Simulation summary

Within PBEsol, MoTi₅(110) [No. 2] (10.5 Å thick layer) is found to have a surface formation energy of 2.41 J/m2.
Mo₈W₃Nb(010) [No. 65] (14.1 Å thick layer) was studied in r2SCAN+SOC, where its surface formation energy equals 3.68 J/m2.
Within r2SCAN, hexagonal U₂N₃(0001) (11.3 Å thick layer) is found to have a surface formation energy of 1.25 J/m2.
Sn₂Cu₂Pr(100) [No. 129] (6.6 Å thick layer) was studied in PBEsol, where its surface formation energy equals 1.09 J/m2.
Ga₃VHf₄(101) [No. 140] (11.6 Å thick layer) was studied in HSE06 (remark: doubtful: it includes the strain energy of another functional's geometry), where its surface formation energy equals 2.01 J/m2.
The (110) surface of half-Heusler MgCuSb [F-43m] (4.4 Å film) was studied in r2SCAN, where its surface formation energy equals 0.79 J/m2.
Within r2SCAN, Co₇Ta₆ mu phase(101̄1) (8.2 Å thick layer) is found to have a surface formation energy of 3.29 J/m2.
orthorhombic TiLaO₃(100) (5.6 Å thick layer) was studied in HISS (remark: doubtful: it includes the strain energy of another functional's geometry), where its surface formation energy equals 1.10 J/m2.